Simulation summary

DFT (r2SCAN) gives MgCdZnO3 (P3m1, #156) (+1% (0001) biaxial strain) (remark: without LO-TO splitting) a highest optical phonon frequency at Γ of 623 cm^-1.
DFT-PBEsol predicts that RuNbO4 (I-4m2) has a crystal density of 6.080 g/cm³, a ⟨dNN⟩ of 1.991 angstrom, an a-axis length of 3.967 angstrom, a unit cell dimension c of 8.956 angstrom and an average Ru-site bond length (6 nearest neighbors) of 2.029 angstrom.
revPBE+D3(BJ) gives ordered In0.625Ga0.375 (Pmmm, #47) (remark: doubtful: it includes the strain energy of another functional's geometry) an E_form of 0.0 eV per atom.
WC predicts that LiCaSb (P4/nmm, #129) (+3% (001) biaxial strain) (remark: without LO-TO splitting) has a highest optical phonon frequency at Γ of 389 cm^-1.
revTPSS predicts that NbNi3 (Pmmn) (+2.4% biaxial strain in the (010) plane) has a near-Fermi-level density of states (DOS, window half-width ≈ 0.2 eV) of 0.655 states/eV per atom.
DFT-PBEsol predicts that PbSiGe2 (P-4m2, #115) has an incompressibility of 57 GPa.
hybrid DFT (HSE06) predicts that an isolated sheet of GeP (isotropic in-plane strain of +0.75%) has a computed Eg (direct) of 2.649 eV.
DFT (r2SCAN) predicts that Te3MoO12 (Pmm2, #25) has a cell volume per atom of 13 Å3/atom.
DFT-PBEsol gives TiCo6Ge6 (P6/mmm, #191) (+2% (11-20) biaxial strain) a near-Fermi-level density of states (DOS, window half-width ≈ 0.4 eV) of 0.860 states/eV per atom, an E(ε) − E(0) of 12.18 meV per atom and an average of the two in-plane principal stresses (tension taken as positive) of 7.743 GPa.
LAK predicts that ordered InTe0.5S0.5 (R-3m, #166) (remark: doubtful: it includes the strain energy of another functional's geometry) has an E_form of -0.4 eV per atom.
DFT-PBEsol gives ordered CdS0.75Se0.25 (Pm, #6) a cell volume per atom of 26 Å3/atom.
GW (G0W0@PBEsol) gives Mg2TiSiO6 (R3, #146) a computed Eg (direct) of 6.025 eV.
DFT-PBE predicts that InGa5AlSb7 (R3m, #160) (+2.4% (10-10) biaxial strain) has a cell volume per atom of 32 Å3/atom.
DFT (r2SCAN) predicts that Sr2ZrSnO6 (P4/mbm, #127) has an E_form of -3.0 eV per atom.
PET-OMat-S (machine-learned potential) gives Cr4AlPbC2 (P-6m2) an E_form of 0.0 eV per atom.
DFT-PBE predicts that Sr2ZnMnAs3 (C2/m, #12) has a cell volume per atom of 25 Å3/atom.
DFT-PBE predicts that LiGdSe2 (R-3m, #166) has a magnetization M of 1.8 μ_B/atom.
PET-OMAD-S (machine-learned potential) predicts that Cd2HgS3 (P3m1, #156) (+2% biaxial strain in (0001), no Poisson relaxation) has an E(ε) − E(0) of 8.149 meV per atom and an average of the two in-plane principal stresses (tension taken as positive) of 2.503 GPa.
rev-vdW-DF2 predicts that CuSnO2 (P4mm, #99) (external pressure of 2 GPa) has a cell volume per atom of 15 Å3/atom.
DFT-PBE gives cubic K2AgSbCl6 a cell volume per atom of 31 Å3/atom.
MACE-MPA-0 (machine-learned potential) predicts that MnFe2Co3Ni6 (Pmm2) has a cell volume per atom of 11 Å3/atom.
revPBE gives BeCd2HgS4 (Pm, #6) (remark: doubtful) a wavenumber of the lowest-lying optical phonon at the Brillouin zone centre (negative if imaginary) of 30.01 cm^-1.
DFT-PBE predicts that In2GaAsSb2 (Imm2, #44) (+2.25% axial strain in the [010] direction) has a cell volume per atom of 32 Å3/atom.
SevenNet-0 (machine-learned potential) gives CaMg2Bi2 (P-3m1, #164) (remark: without LO-TO splitting) a highest optical phonon frequency at Γ of 185 cm^-1.